crystal & case & functional & remark & Ir 4f7/2 core-electron binding energy (CEBE) from EF on a scale anchored to one measured line [eV] & Ir 4f7/2 relative binding energy (substrate line set to zero) [eV] & Ir 4f7/2 core-level shift excluding final-state screening, relative to the same line of the substrate [eV] & relaxation contribution to the Ir 4f7/2 chemical shift with respect to the substrate peak [eV] \\
\hline
p(2×2)-O/Ir(111) (0.25 ML, fcc hollow) & surface Ir atom (bonded to H and 12 Ir; 3.5 Å below the adsorbate-free surface's top heavy atom) beside reacted Ta(NMe2)5 (split into C10H28N5Ta (on Ir and O) and 2 × H (on Ir)), coverage 0.98 per nm² & r2SCAN ΔSCF on r2SCAN+rVV10 geometries & its lab check passed, but had no case like this; other products may be lower & 60.78 & -0.03 & -0.05 & 0.02 \\